DFT results

[CCSD(T)//ωB97X-D3(BJ)] IrOF3 + F⁻ channel of DEA to gaseous IrOF4 (remark: not checked against measurements; some of this molecule's thresholds have a large triples correction): thermochemical threshold energy at 0 K = -0.92 eV
[DFT-LDA] CaZrO3 with the perovskite structure, (111) film at 0% biaxial strain, space group P21/c, pseudocubic axes a ≤ b ≤ c (remark: the same calculation in PBEsol on the r2SCAN+rVV10 structure missed its lab check): optical permittivity along a = 4.62, optical permittivity along b = 4.72, optical permittivity along c = 4.72
[r²SCAN ΔSCF on r²SCAN+rVV10 geometries] clean Pt(111), C atom (in C3H9Si; bonded to 3 H and Si; one of 3 alike) of reacted SiMe3Cl (split into C3H9Si (on Pt) and Cl (on Pt)), coverage 0.94 per nm² (remark: not checked against measurements; other products may be lower): core-level C 1s binding-energy shift (relative to C bonded to 3 H and Si in gaseous SiMe3Cl, after adding the adsorbate-free surface's work function) = -1.46 eV, initial-state part of the C 1s shift (relative to C bonded to 3 H and Si in gaseous SiMe3Cl, after adding the adsorbate-free surface's work function) = 0.58 eV, final-state (screening) part of the C 1s shift (relative to C bonded to 3 H and Si in gaseous SiMe3Cl, after adding the adsorbate-free surface's work function) = -2.04 eV
[ωB97M-V//ωB97X-D3(BJ)] [Mo(N2)]⁻ → N2 + Mo⁻ (gas phase) (remark: not checked against measurements): dissociation energy at 0 K = 0.03 eV
[r²SCAN + one-dimensional multiphonon theory with HSE06 coupling] InGaZnO4 (space group P2/m), Se on O's site, with its cations ordered, on the O site with 1 Ga + 3 In neighbours at a mean 2.15 Å, net spin 1 μB at charge +1 and 0 μB at charge 0, in a metastable form at charge +1 (remark: one charge is never the lowest (negative U); from an extrapolated curve; other routes probably dominate; such values missed their lab check badly, and real capture can be far faster): direct multiphonon capture cross-section at 300 K (hole capture at charge 0) = 2.9e-18 cm²
[HSE06 on r²SCAN+rVV10 geometries] 2H-MoS2 (space group P63/mmc) with Ta replacing 4.17% of the Mo atoms (7.7×10²⁰ cm⁻³), bulk layered crystal, periodic array of neutral dopants, at the undoped r2SCAN+rVV10 lattice, no spin-orbit coupling (remark: this method missed its lab check): calculated change in the band gap (undoped host with as many holes in jellium) = -0.056 eV, optical effective mass (undoped host with as many holes in jellium) = 0.774 m_e, unscreened plasma energy (undoped host with as many holes in jellium) = 1.17 eV
[ωB97M-V//ωB97X-D3(BJ)] AsH3 neutral loss (ScCl3(AsH3)⁻ → ScCl3⁻, gas phase) (remark: not checked against measurements): dissociation energy at 0 K = 0.08 eV
[HISS] one added water molecule (whole or as two hydroxyls) in amorphous In-Ga-Zn oxide (In:Ga:Zn = 1:3:2), at a site beside a void where it rests at charge 0 as two hydroxyls, with O bonded to Ga at 1.86 Å, Zn at 1.94 Å, and O bonded to Ga at 1.87 Å, Fermi level at the conduction band minimum, against water vapour (remark: a learned potential made the glass; not checked against measurements, and a related check on crystals missed; without dispersion; one site in one model): formation energy (charge 0) = -0.64 eV
[transition-state theory on rev-vdW-DF2//r²SCAN+rVV10] amorphous HfO2 with 6.7 OH/nm², reaction O-H* + HfI4 → O-HfI3* + HI at a full inhibitor layer of acetylacetone (enol) (bound by Hacac + OH* → C5H7O2* + H2O; 3.3 per nm²), less one molecule per cell,, 1.19 nm² cell, gas at 10 Pa (remark: not checked against measurements; an unconfirmed saddle; one patch of a glass that a learned potential made; with estimated vibrations): Arrhenius activation energy of the reaction from the adsorbed state (250 °C) = 1.12 eV, log10 of the rate constant of the reaction from the adsorbed state in s⁻¹ (250 °C) = 2.3, log10 of the reverse rate constant in s⁻¹ (250 °C) = -1.5, log10 of the reaction probability per collision (250 °C) = -6.9
[ωB97M-V//ωB97X-D3(BJ)] gas-phase dissociative ionization e⁻ + SiH3(nBu) → SiH3⁺ + nBu + 2 e⁻ (remark: not checked against measurements): thermochemical threshold energy at 0 K = 11.63 eV
[HSE06 hybrid DFT] Pca21-phase HfO2 doped with 12.5% Al and 6.25% Si (cation-site basis) and containing 3.12% compensating O vacancies (O-site basis), stress-free, one quasi-random Hf26Al4Si2O62 cell (remark: not checked against measurements; the polar phase is strongly distorted): calculated band gap (counting any defect levels) = 5.56 eV
[HSE06 hybrid DFT] h-zirconium ruthenium phosphide (space group P-62m), r2SCAN structure: ballistic conductance per area (across the (0001) plane) = 0.542 ×10¹⁵ S/m², ballistic conductance per area (across the (10-10) plane) = 0.296 ×10¹⁵ S/m², ballistic conductance per area (across the (11-20) plane) = 0.293 ×10¹⁵ S/m², ballistic conductance per area (across the (10-11) plane) = 0.492 ×10¹⁵ S/m²